First-principles data

* monoclinic ZrO2, defect pair of a Ti atom occupying a Zr lattice site and a Hf atom occupying a Zr lattice site, charge -1, spin 1/2, about C1 symmetry, nucleus: O with 3 Zr at 2.14 to 2.25 Å and 1 Ti at 2.20 Å, 2.2 Å from the atom with the most spin: r2SCAN on HSE06 geometries quadrupole coupling eQVzz/h of ¹⁷O -0.52 MHz, net spin on the atom (in its Voronoi cell) 0.009 electrons
* amorphous multicomponent oxide with In, Ga and Zn cations in a mole ratio of 3:2:1, In atom (neighbours O at 2.05, 2.08, 2.09, 2.13 and 2.61 Å; nearest metal Ga at 3.18 Å; 2.47 Å from the defect) at an O vacancy (charge +2; the missing O was bonded to 2 In, 1 Ga and 1 Zn; nearest metals In at 2.5 Å, Zn at 2.5 Å, In at 2.6 Å, Ga at 3.1 Å and Ga at 3.1 Å): HSE06 ΔSCF on r2SCAN geometries (remark: not checked against measurements; a learned potential made the glass; without the cell's charged background, about 0.2 eV higher per unit of positive charge) core-level In 3d binding-energy shift (relative to its element's mean in the defect-free film) 0.34 eV
* amorphous In-Ga oxide (In:Ga = 1:5), Ga atom (bonded to 4 O; 3.55 Å from the defect) at an O vacancy holding two H (charge +2; as one H on metal and a hydroxyl; the missing O was bonded to 1 In and 2 Ga; nearest metals Ga at 1.8 Å, Ga at 1.9 Å, In at 2.3 Å, Ga at 3.1 Å and Ga at 3.3 Å): HSE06 on r2SCAN geometries (remark: such values missed their lab check; a learned potential made the glass) quadrupole coupling C_Q of ⁷¹Ga -26.9 MHz
* amorphous WO3, reaction W-O + NH3 → W-NH2 + H-O of one molecule with one W-O bond, at one 1.94 Å bond picked for a low transition state, with the attacked W bonded to 5 O, and the leaving O to 2 W at an angle of 105° to the bond, in the product: r2SCAN+rVV10 (remark: a learned potential made the glass; other bonds change too; its cells are open ones, with large voids) distance from the attacked W to the leaving O 3.16 Å, distance from the attacked W to the molecule's N 1.96 Å, distance from the molecule's N to the transferred H 1.78 Å, distance from the leaving O to the transferred H 1.00 Å
* silicon vacancy with 4 added hydrogen atoms near the interface of Si3N4 on silicon(001), d_int = 1.2 Å (in Si, from interface #1): r²SCAN (remark: one site in one model; includes a wider rearrangement of the stack; the carrier is trapped on other atoms nearby; not checked against measurements) passivation reaction energy (negative if exothermic) exchanging atoms with H2 molecules (Fermi level at mid-gap of Si) -1.94 eV
* an extra Ga atom in amorphous Ta50C25N25, relaxed from the largest voids, mean over sites: PBEsol on r2SCAN geometries (remark: the same calculation in r2SCAN missed its lab check; a learned potential made the glass; the glass settled further at some sites; single hops understate the barrier to diffusion) barrier of the easiest single hop 2.36 eV, solution energy at the easiest hop's saddle (against bulk Ga) 2.83 eV
* CCO adsorbed on the Al/Ru-terminated RuAl(110) surface: rev-vdW-DF2 net Bader charge on the adsorbate -0.86 e, work function change on adsorption (one adsorbate per 1.01 nm²) 0.29 eV, highest harmonic wavenumber of the adsorbate 2068 cm-1
* gaseous InF3(CO), name: carbonyltrifluoroindium: CCSD(T)//ωB97X-D3(BJ) (remark: not checked against measurements) adiabatic electron affinity (the anion is in loosely held pieces) 2.08 eV, anion vertical detachment energy (the anion is in loosely held pieces) 3.68 eV
* β-Si3N4 (P63/m), Nb on Si's site, charge -1, spin 1, about Cs symmetry, nucleus: Nb with 5 N at 1.96 to 2.60 Å, part of the defect and with the most spin: DD-PBE0 on HSE06 geometries (remark: transition-metal guests' couplings missed their lab check; the orbital term is left out, and may be large) axial ⁹³Nb hyperfine coupling b (A∥ = a + 2b) 34.0 MHz
* wurtzite GaN (P63mc), Li on Ga's site next to S on N's site, charge 0, spin 1/2, about Cs symmetry, nucleus: Ga with 4 N at 1.92 to 1.97 Å, 1.97 Å from the atom with the most spin: DD-PBE0 on HSE06 geometries quadrupole coupling eQVzz/h of ⁶⁹Ga 18.9 MHz, net spin on the atom (in its Voronoi cell) -0.002 electrons
* initial complex of W(CH3)6 with AlCl3 on the gas-phase ligand-exchange pathway to W(CH3)5Cl + Al(CH3)Cl2, singlet state: r2SCAN-D4//ωB97X-D3(BJ) (remark: not checked against measurements) enthalpy at 298 K relative to the separated reactants -57.2 kJ/mol
* amorphous In-Ga-Zn oxide (In:Ga:Zn = 2:3:1), Ga atom (neighbours O at 1.84, 1.85 and 1.89 Å; H at 1.55 Å; nearest metal Ga at 3.00 Å; 1.55 Å from the defect) at an O vacancy holding two H (charge 0; as two H on metals; the missing O was bonded to 1 In and 2 Ga; nearest metals In at 1.9 Å, Ga at 2.0 Å, Ga at 2.5 Å, Ga at 3.2 Å and Ga at 3.6 Å): r²SCAN (remark: such values missed their lab check; a learned potential made the glass; includes a lasting rearrangement of the glass) quadrupole coupling C_Q of ⁷¹Ga -19.2 MHz, field-gradient asymmetry η 0.26